Computed values

Q: What does HSE06 give for a (110)-oriented film of Ag-Cu-Al compound Ag3CuAl2 (about 9 Å thick (on the ordered crystal's own axes), with Pt for the outermost Ag)?
A: The computed VBM–CBM gap is 0.00 eV.

Q: What does r2SCAN give for hexagonal tantalum niobium aluminum boride TaNb2AlB8 (#191)?
A: The a-axis length is 3.053 angstrom and the unit-cell edge length c is 13.47 angstrom.

Q: What does PBEsol give for a Ru atom occupying a Co lattice site (Ru_Co) in hexagonal V-Ir-Co compound VIrCo (#194) (1 in 12)?
A: The density of states within about 0.4 eV of the Fermi energy is 0.757 states/eV per atom.

Q: What does HSE06 give for the (100) surface of TiB (Cmcm) (8.1 Å film)?
A: The density of states within about 0.2 eV of the Fermi energy is 0.370 states/eV per atom.

Task: estimate the r2SCAN result for a neutral Cl vacancy defect (VCl) (1-fold site) in monoclinic thallium zinc chloride TlZnCl3 (#12) (30-atom cell).
Answer: net spin magnetisation per cell 1 μ_B and largest local magnetic moment (spin contribution) 0.233 μ_B

Q: What does PBEsol give for the tetragonal CeRuAsO(100) surface (#129) (12.2 Å film)?
A: The electron work function is 3.74 eV.

Q: What does r2SCAN give for the (0001) surface of Pt3Te2 (R32) (10.6 Å film)?
A: The E_surf is 0.94 J/m^2.

Task: estimate the mBEEF result for Br substituting for S (site 2 of 2) in Y6As2PS3 (P-1) (1 in 9) (remark: doubtful: it includes the strain energy of another functional's geometry).
Answer: energy of substitution 2.16 eV

Task: estimate the N12 result for a neutral As vacancy (5-fold site) in Sr2Cu4GeAs3 (P-4m2) (30-atom cell, from the pure elements) (remark: doubtful: it includes the strain energy of another functional's geometry).
Answer: formation energy 2.77 eV

Q: What does r2SCAN give for the hexagonal platinum telluride Pt2Te(10-11) surface (#194) (12.6 Å film)?
A: The electron work function is 4.99 eV.

Task: estimate the PBEsol result for an Al atom occupying a Mn lattice site (AlMn) in tetragonal barium strontium manganese oxide BaSrMnO4 (#107) (1 in 4) (remark: doubtful: the moment doesn't fit the electron count, so bands are partly filled on this k-mesh).
Answer: computed largest eigenvalue gap in the neighborhood of the Fermi level 0.611 eV and computed highest occupied to lowest unoccupied eigenvalue gap 0.000 eV

Q: What does PBEsol give for a (110)-oriented film of BAs (about 12 Å thick, with P for the outermost As)?
A: The electron work function is 5.24 eV.

Task: estimate the HSE06 result for an As atom occupying a Se lattice site (AsSe) in orthorhombic Bi2S2Se (#71) (11.1% As).
Answer: computed largest eigenvalue gap in the neighborhood of the Fermi level 0.946 eV, computed highest occupied to lowest unoccupied eigenvalue gap 0.946 eV, net spin magnetisation per cell 1 μ_B and largest local magnetic moment (spin contribution) 0.417 μ_B

Q: What does GW (G₀W₀@r2SCAN) give for a Cu atom occupying a Zn lattice site (CuZn) (site 1 of 2) in orthorhombic magnesium cadmium zinc oxide Mg2CdZn2O5 (#44) (1 in 10)?
A: The computed largest eigenvalue gap in the neighborhood of the Fermi level is 1.608 eV and the computed highest occupied to lowest unoccupied eigenvalue gap is 1.608 eV.

Q: What does MACE-MPA-0 (machine-learned potential) give for orthorhombic Mg-Hf-Ni compound MgHf5Ni6 (#71)?
A: The formation energy per atom is -0.43 eV atom⁻¹.

Task: estimate the PBEsol result for a (001)-oriented film of Fe-Co-Ni compound FeCo6Ni2 (about 10 Å thick (on the ordered crystal's own axes), with Mn for the outermost Co).
Answer: magnetic moment per atom 1.89 μB/atom

Task: estimate the r2SCAN result for orthorhombic nickel tin antimonide Ni8Sn2Sb (#71).
Answer: formation energy per atom -0.09 eV atom⁻¹

Q: What does SevenNet-l3i5 (machine-learned potential) give for cubic rubidium silver nickel fluoride Rb2AgNiF6 (#225)?
A: The mean atomic volume is 15.7 Å3/atom.

Q: What does r2SCAN give for tetragonal Ba-In-Ir-Sn compound BaIn2Ir4Sn4 (#121) (remark: doubtful: the gap is so narrow that the bands may be inverted)?
A: The electron band mass is 0.64 m_e.

Task: estimate the HSE03 result for monoclinic Zr-In compound Zr2In (#12).
Answer: density of states within about 0.2 eV of the Fermi energy 0.490 states/eV per atom

Q: What does r2SCAN give for a Pb atom occupying an In lattice site (PbIn) (next to 2 Ir) in orthorhombic Sr-Ir-In compound SrIrIn4 (#51) (1 in 16)?
A: The density of states within about 0.4 eV of the Fermi energy is 0.228 states/eV per atom.

Q: What does r2SCAN give for rhombohedral RbYTlInI6 (#146)?
A: The formation energy per atom is -1.39 eV atom⁻¹.

Q: What does r2SCAN give for a Zn atom occupying an In lattice site (ZnIn) in rhombohedral potassium indium oxide KInO2 (#166) (1 in 7)?
A: The energy of substitution is 2.89 eV.

Task: estimate the PET-MAD-S 1.6 (machine-learned potential) result for Ag5AuCu10 (Immm).
Answer: compression modulus 119 GPa